First-principles data

HfAu3 (Pmmn), with the a axis shorter than b by r2SCAN meta-GGA (remark: not checked against measurements) -> squared Drude plasma energy (along a) 20.9 eV², squared Drude plasma energy (along b) 34.2 eV², squared Drude plasma energy (along c) 13.7 eV²